ωB97M-V//ωB97X-D3(BJ) predicts that the gas-phase dissociative electron attachment e⁻ + SiEtCl2 → SiCl2 + C2H5⁻ (remark: not checked against measurements) has a thermochemical threshold energy at 0 K of 2.00 eV.

PBE0-D3(BJ)//ωB97X-D3(BJ) predicts that the gas-phase ion-pair formation e⁻ + RhCp(CO)(N2) → RhCp(CO)⁻ + N2⁺ + e⁻ (remark: not checked against measurements) has a thermochemical threshold energy at 0 K of 15.38 eV.

ωB97M-V//ωB97X-D3(BJ) gives the gas-phase dissociative electron attachment e⁻ + SiCl4(PMe3) → SiCl3(PMe3)⁻ (as loosely held pieces) + Cl (remark: not checked against measurements) a thermochemical threshold energy at 0 K of 1.54 eV.

PBE0-D3(BJ)//ωB97X-D3(BJ) gives the gas-phase dissociative ionization e⁻ + Mo(CO)4(NMe3) → Mo(CO)3(NMe3) + CO⁺ + 2 e⁻ (remark: not checked against measurements) a thermochemical threshold energy at 0 K of 15.61 eV.

PBE0-D3(BJ)//ωB97X-D3(BJ) gives the gas-phase dissociative ionization e⁻ + BMe(NEt2) → BMe + NEt2⁺ (rearranged) + 2 e⁻ (remark: not checked against measurements) a thermochemical threshold energy at 0 K of 9.45 eV.

ωB97M-V//ωB97X-D3(BJ) gives e + TaO₂Br → O + TaOBr+ + 2e (dissociative ionization, gas phase) (remark: not checked against measurements) a thermochemical threshold energy at 0 K of 14.77 eV.

CCSD(T)//ωB97X-D3(BJ) predicts that the gas-phase dissociative ionization e⁻ + TaH → Ta + H⁺ + 2 e⁻ (remark: not checked against measurements; a ground state's spin is unsure; an atom's spin-orbit lowering may be too small) has a thermochemical threshold energy at 0 K of 15.96 eV.

r2SCAN-D4//ωB97X-D3(BJ) gives the gas-phase dissociative ionization e⁻ + Hf(MeCp)Me(OMe) → Hf(MeCp)Me + OCH3⁺ (rearranged) + 2 e⁻ (remark: not checked against measurements) a thermochemical threshold energy at 0 K of 12.66 eV.

r2SCAN-D4//ωB97X-D3(BJ) gives e + WHCl₅ → Cl + WHCl₄+ + 2e (dissociative ionization, gas phase) (remark: not checked against measurements) a thermochemical threshold energy at 0 K of 10.38 eV.

CCSD(T)//ωB97X-D3(BJ) gives neutral loss of PF₃ on electron ionization of gaseous RhCl(PF₃) (products: RhCl⁺ + PF₃ + 2 e⁻) (remark: not checked against measurements; a ground state's spin is unsure) a thermochemical threshold energy at 0 K of 10.85 eV.

CCSD(T)//ωB97X-D3(BJ) gives dissociative electron attachment to gas-phase SO₂Br yielding Br⁻ and SO₂ (remark: not checked against measurements) a thermochemical threshold energy at 0 K of -3.36 eV.

B2GP-PLYP-D3(BJ)//ωB97X-D3(BJ) predicts that the gas-phase dissociative ionization e⁻ + W(CO)5(CNMe) → W(CO)5 + CNMe⁺ + 2 e⁻ (CNMe: methyl isocyanide) (remark: not checked against measurements) has a thermochemical threshold energy at 0 K of 13.59 eV.